Calculated properties

formula & space group & system & theory & remark & result \\
\hline
aqueous conversion of [Ca(H2SiO4)(H2O)6] (capped octahedral, singlet, ligand bound by 1 O, protonated at O ×2) to [Ca(H3SiO4)(OH)(H2O)6] (dodecahedral, singlet, ligand bound by 1 O, protonated at O ×3) & - & balanced by liquid water; ligand, in any protonation state: silicate & PBE0-D3(BJ)/SMD//B3LYP-D4 with no outer waters & not checked against measurements & ΔG°(25 °C) 4.5 kJ mol⁻¹ \\
β-Si$_{3}$N$_{4}$(0001) surface terminated with 6.0 NH$_{2}$ and 6.0 NH per nm² & - & band of the wag of NH2 bonded to Hf and Si (the 3rd highest in wavenumber of 4 such; one mode per cell) at the reacting site after the step N-H* + HfI4 → N-HfI3* + HI, slab model with a cell area of 1.5 nm² & rev-vdW-DF2 & such values missed their lab check in r2SCAN+rVV10; the product may have lower forms & harmonic wavenumber 898 cm-1 \\
HfSiO4 & I41/amd & Sn on Hf's site, net spin 1 μB at charge +1 and 0 μB at charge 0 & HISS & from an extrapolated curve; such values missed their lab check & relaxation energy in charge state +1, from the equilibrium geometry of charge state 0 1.37 eV; S (q = +1, from the q = 0 geometry) 38 \\
amorphous In-Ga oxide (In:Ga = 2:1) & - & O atom (bonded to 3 In and 1 Ga; 3.89 Å from the defect) at an O vacancy (charge 0; the missing O was bonded to 2 In and 1 Ga; nearest metals In at 1.7 Å, Ga at 1.9 Å, In at 2.4 Å, In at 3.4 Å and In at 3.4 Å) & r2SCAN & such values missed their lab check; a learned potential made the glass; it may ionize in a larger cell & ¹⁷O quadrupolar coupling constant C_Q -3.44 MHz; EFG asymmetry parameter η 0.69 \\
clean (111) surface of iridium & - & C atom (in C5H4; bonded to H and 2 C, and to Ir of the surface; C-C 1.42 to 1.48 Å, C-surface Ir 2.32 Å; one of 2 alike) of the adsorbed product of the step C5H5* → C5H4* + H* (earlier: Cp is adsorbed alone), adsorption density 0.98 nm⁻² & RPBE ΔSCF on r2SCAN+rVV10 geometries & not checked against measurements; the product may have lower forms & core-level C 1s binding-energy shift (relative to C bonded to H and 2 C in gaseous CpH, C-C 1.35 to 1.46 Å, after adding the adsorbate-free surface's work function) -0.68 eV \\
bare TiN (100) substrate & - & surface Ti atom (bonded to 5 N, and to Cl of the adsorbate; 0.1 Å below the adsorbate-free surface's top heavy atom; one of 2 alike) beside intact adsorbed AlMeCl2, adsorption density 0.86 nm⁻² & RPBE ΔSCF on r2SCAN+rVV10 geometries & its lab check passed, but had no case like this; its calibration, in a metal, may not carry over & Ti 2p3/2 core-level binding energy (CLBE, Fermi-level reference, aligned to one measured peak) 454.80 eV \\
C-type yttrium sesquioxide & - & Zn substituting for Y (ZnY), on Y bonded to 6 O at 2.28 Å on average, magnetization 0 μB per cell at charge -1 and 1 μB per cell at charge -2 & HISS + one-dimensional multiphonon theory with HSE06 coupling & it has rearranged away from the named sites; one charge is never the lowest (negative U); one vibration describes it poorly; from an extrapolated curve; such values missed their lab check badly, and real capture can be far faster & electron capture cross section by direct multiphonon emission at 300 K for the defect in charge state -1 7.9e-22 cm² \\
In-Ga-O in the amorphous phase (In:Ga at. ratio 1:1) & - & In atom (bonded to 5 O and 1 H; to 6 O without the defect; 2.26 Å from the defect) at an O vacancy holding one H (charge +1; as H on metal; the missing O was bonded to 3 In and 1 Ga; nearest metals Ga at 1.9 Å, In at 2.3 Å, In at 2.6 Å, In at 2.7 Å and Ga at 3.6 Å) & r2SCAN & such values missed their lab check, which had only other elements; a learned potential made the glass & C_Q(¹¹⁵In) 190 MHz; EFG asymmetry parameter η 0.50 \\
gas-phase dissociation CoCp(CO)(OH2)⁺ → CoCp(CO) + H2O⁺ & - & - & ωB97M-V//ωB97X-D3(BJ) & not checked against measurements & fragmentation energy at 0 K 6.65 eV \\
RuAl (ruthenium monoaluminide) & Pm$\bar{3}$m, #221 & free-standing (110) nanofilm (thickness 4.01 nm), 19-layer slab & PBEsol on rescaled r2SCAN geometries & not checked against measurements & E − E$_{bulk}$ per atom at 0 K 0.105 eV per atom; surface excess energy based on nominal area at 0 K 2.54 J/m2 \\
gas-phase proton-transfer reaction Al(C$_{2}$H$_{5}$)$_{3}$ + PH$_{3}$ → Al(C$_{2}$H$_{5}$)$_{2}$(PH$_{2}$) + C$_{2}$H$_{6}$ & - & - & ωB97M-V//ωB97X-D3(BJ) & this method missed its lab check on activation energies & enthalpy barrier at 298 K with respect to the free reactants on the singlet potential energy surface 79.5 kJ mol⁻¹ \\
Re_5 cluster on hydroxylated α-Al$_{2}$O$_{3}$(0001) with 15.3 bridging OH groups per nm² & - & most favorable adsorption geometry found, cluster unreacted with the surface & PBEsol & the same calculation in r2SCAN+rVV10 missed its lab check; rests on an intact structure that is metastable against reacting with the surface & binding energy per atom relative to isolated adatoms (positive = bound) 4.23 eV; energy required to detach a single atom from the cluster onto the bare surface as an isolated adatom 5.74 eV; energy per atom above the bulk-metal reference 3.89 eV; cohesive energy per atom of the adsorbed cluster, including its bonding to the surface, vs. free atoms (positive = bound) 4.90 eV; E_3 + E_2 − E$_{N}$ (adsorbed clusters, N the total number of atoms) 6.53 eV \\
monoclinic hafnium(IV) oxide & - & Zr substituting for Hf (ZrHf) & DD-RSH-CAM & - & nearest-neighbour Zr–O distance, charge state 0 2.03 Å; Zr dopant offset from the lattice site at q = 0 0.01 Å; nearest-neighbour Zr–O distance, charge state -1 2.11 Å; Zr dopant offset from the lattice site at q = -1 0.07 Å \\
oxygen vacancy (V_O) close to the interface of SnO(001) with amorphous Al$_{2}$O$_{3}$ & - & 0.8 Å from interface 2 in a-Al$_{2}$O$_{3}$, coordinated by 2 Al & r2SCAN+rVV10 & one site in one model; shallow levels aren't counted & charge state stable throughout the band gap of SnO 0.00 e \\
4H-SiC(0001), with one H on each top Si atom & - & recoil ejection of C from the surface, kick 25° from the outward normal at a random open azimuth to the C atom, which has 4 C-Si bonds to the surface and lies 2.10 Å below the highest atom, 0.98 nm² cell at 0 K, one trajectory after a recoil of 19.69 eV & r2SCAN molecular dynamics & - & maximum force opposing ejection of the C atom 5.76 eV/Å; outward z-displacement of C at max. force 1.68 Å; emission angle with respect to the normal at the moment the carbon escapes the surface 25 degrees; surface-parallel component of the C kinetic energy at escape 0.11 eV; slab kinetic energy as the C atom clears the surface 3.13 eV; maximum substrate atom displacement at the moment of C escape 0.97 Å \\
zinc-blende GaAs & F-43m & interstitial Au, charge +1, no free-carrier scattering, 1e20 defects/cm³ & PBEsol (partly with r2SCAN force constants) + T-matrix and Boltzmann transport & the same calculation in r2SCAN missed its lab check on dopants that give free carriers; the defect's scattering is probably a little low; rough, as an atom is too loosely held to be harmonic & LTC at 300 K with the defect modelled as massless and altering only the interatomic force constants 18.0 W m-1 K-1 \\
β-phase PbF$_{2}$(111) & - & ligand transfer F* + SiCl2(CH3)2 → Cl* + SiFCl(CH3)2, which hands Cl to a top Pb atom (originally bonded to 7 F), in-plane supercell area: 1.35 nm2 & HSE06-D3(BJ)//r2SCAN+rVV10 & not checked against measurements & E$_{ads}$ before reaction (negative = bound) -0.79 eV \\
gaseous Te(SiMe3)Cl & - & name: chloro(trimethylsilyl)tellurium & binary-encounter-Bethe (BEB) theory on G0W0 levels//ωB97X-D3(BJ) & this method missed its lab check & maximum of the total ionization cross section σ$_{ion}$(E) for electron collisions 22.4 Å² \\
C_O defect near the interface between amorphous SiO$_{2}$ and the amorphous InGaZnO$_{4}$ beneath it & - & within non-crystalline SiO$_{2}$, 1.2 Å from interface no. 1 & TASK & one site in one model; includes a wider rearrangement of the stack; an unsure charge correction; the same calculation in HSE06 missed its lab check & (+4/+2) charge transition level above the a-InGaZnO$_{4}$ VBM 1.91 eV \\
zinc blende AlN doped with 25% Dy on the cation sites & - & relaxed lattice parameters and positions (zero stress), one Al$_{36}$Dy$_{12}$N$_{48}$ SQS, no configurational averaging & r2SCAN+rVV10 & not checked against measurements & cell length a 4.581 Å \\
reaction Ni(CH2CHCH2)(Cp)* → Ni(CH2CHCH)(Cp)* + H* on Ni/Si-terminated NiSi(010) (axes b < a < c) & - & - & optB88-vdW//rev-vdW-DF2 & this method puts whole depositions too far uphill; an adsorbate's ring lies on the surface, and has nearly left its metal & ΔE of reaction with adsorbates at infinite separation -0.57 eV \\
dissociation of adsorbed NH$_{3}$ into adsorbed NH$_{2}$ and H on I-precovered Mo(110) (6.2 I atoms per nm²) & - & periodic surface cell of 1.12 square nanometres & harmonic transition-state theory on rev-vdW-DF2 & this method missed its lab check on clean surfaces' barriers & decadic logarithm of the forward rate coefficient in s⁻¹ at 200 °C 3.6; decadic logarithm of the forward rate coefficient in s⁻¹ at 300 °C 5.1; decadic logarithm of the forward rate coefficient in s⁻¹ at 400 °C 6.2; log10 of the backward rate constant in site⁻¹ s⁻¹ at 300 °C and unit coverages 0.0 \\
near-interfacial nitrogen vacancy in the SiO$_{2}$/GaN(1$\bar{1}$00) system & - & 3.3 Å from the interface 1 plane, in GaN, coordinated to 4 Ga & r2SCAN & one site in one model; a metastable level in HSE06; the same calculation in HSE06 missed its lab check & (+3/+2) charge transition level above the VBM of GaN 0.03 eV; (+2/+1) charge transition level above the VBM of GaN 0.01 eV \\
a rearranged form of α-cristobalite SiO2(101) with NH2, after replacing 4.9 NH2 per nm² by F & - & 1.63 nm² cell & r2SCAN+rVV10 & a rebuilt layer, which a real surface needn't reach; the surface is metastable, as it has a lower form & VBM of the upper half of the slab vs. vacuum -9.18 eV; LUMO energy of the top half of the slab with respect to the vacuum level -2.02 eV \\